Simulation summary

| Formula | Case | Functional | Remark | Result |
|---|---|---|---|---|
| gaseous MoBr2(CO)3 | name: dibromotricarbonylmolybdenum | ωB97X-D3(BJ) | a ground state's spin is unsure | Hirshfeld charge on Mo 0.41 e; minimum Hirshfeld charge on a single Br atom -0.20 e; most positive Hirshfeld charge on a single Br atom -0.17 e; lowest Hirshfeld charge on any carbonyl ligand -0.02 e; Hirshfeld charge of the most positive CO ligand -0.01 e |
| pyridine adsorbed on β-Si3N4(0001) with 6.0 F and 6.0 NH per nm² | non-dissociative adsorption, θ = 0.67 nm⁻² | RPA+rSE@PBEsol//r2SCAN+rVV10 | not checked against measurements | adsorption energy, negative when adsorption is favourable -0.45 eV |
| monoclinic HfO<sub>2</sub> | copper interstitial defect (Cu<sub>i</sub>), total magnetic moment 0 μB for q = +3 and 1 μB for q = +2 | HSE06 hybrid DFT | such energies were too low in their lab check | classical (Franck-Condon) emission energy for radiative electron capture at charge +3 4.02 eV |
| (CH3)2NNH2* → CH3N(CH2)NH2* + H* on Rh(111) | - | rev-vdW-DF2 | this method missed its lab check | E<sub>TS</sub> − E<sub>IS</sub>, with the adsorbed reactant as initial state 0.70 eV; transition-state energy relative to the gas-phase reactant -1.01 eV |